crystal	symmetry	method	result
C16H20N2O8	P-1, #2	r²SCAN+SOC	valence spin splitting 0.00 meV; valence spin splitting coefficient α 0.00 eV Å; conduction spin splitting 0.00 meV; conduction spin splitting coefficient α 0.00 eV Å
Ba3InLaSe6	R-3c, #167	r²SCAN+SOC	valence spin splitting 0.00 meV; valence spin splitting coefficient α 0.00 eV Å; conduction spin splitting 0.00 meV; conduction spin splitting coefficient α 0.00 eV Å
C14H10ClN3O3S	P-1	r²SCAN+SOC	valence spin splitting 0.00 meV; valence spin splitting coefficient α 0.00 eV Å; conduction spin splitting 0.00 meV; conduction spin splitting coefficient α 0.00 eV Å
RbK2AlF6	P21/c	r²SCAN+SOC	valence spin splitting 0.00 meV; valence spin splitting coefficient α 0.00 eV Å; conduction spin splitting 0.00 meV; conduction spin splitting coefficient α 0.00 eV Å
C7H16N6O3	P-1, #2	r²SCAN+SOC	valence spin splitting 0.00 meV; valence spin splitting coefficient α 0.00 eV Å; conduction spin splitting 0.00 meV; conduction spin splitting coefficient α 0.00 eV Å
CuO6Y3	P-1, #2	r²SCAN+SOC	valence spin splitting 0.00 meV; valence spin splitting coefficient α 0.00 eV Å; conduction spin splitting 0.00 meV; conduction spin splitting coefficient α 0.00 eV Å
AgKS2Zn	Cmme, #67	r²SCAN+SOC	valence spin splitting 0.00 meV; valence spin splitting coefficient α 0.00 eV Å; conduction spin splitting 0.00 meV; conduction spin splitting coefficient α 0.00 eV Å
AlBr3	C2/m	r²SCAN+SOC	valence spin splitting 0.00 meV; valence spin splitting coefficient α 0.00 eV Å; conduction spin splitting 0.00 meV; conduction spin splitting coefficient α 0.00 eV Å
C14H20Se4	P2_1/c, #14	r²SCAN+SOC	valence spin splitting 0.00 meV; valence spin splitting coefficient α 0.00 eV Å; conduction spin splitting 0.00 meV; conduction spin splitting coefficient α 0.00 eV Å
HRbSe3Si	C2/m, #12	r²SCAN+SOC	valence spin splitting 0.00 meV; valence spin splitting coefficient α 0.00 eV Å; conduction spin splitting 0.00 meV; conduction spin splitting coefficient α 0.00 eV Å
C2H5N11O2	P-1, #2	r²SCAN+SOC	valence spin splitting 0.00 meV; valence spin splitting coefficient α 0.00 eV Å; conduction spin splitting 0.00 meV; conduction spin splitting coefficient α 0.00 eV Å
F3Xe	P2_1/c, #14	r²SCAN+SOC	valence spin splitting 0.00 meV; valence spin splitting coefficient α 0.00 eV Å; conduction spin splitting 0.00 meV; conduction spin splitting coefficient α 0.00 eV Å
ordered BeI0.5Cl1.5	Cm, #8	r²SCAN+SOC	valence spin splitting 22 meV; valence spin splitting coefficient α 0.17 eV Å; conduction spin splitting 0.00 meV
F6GaGeIn	P3m1, #156	r²SCAN+SOC	valence spin splitting 2 meV; conduction spin splitting 18 meV
BaBiLaO6Sr	Pc, #7	r²SCAN+SOC	valence spin splitting 0.00 meV; valence spin splitting coefficient α 0.08 eV Å; conduction spin splitting 0.00 meV; conduction spin splitting coefficient α 0.06 eV Å
AsO5P	P2_12_12_1, #19	r²SCAN+SOC	valence spin splitting 0.00 meV; conduction spin splitting 0.00 meV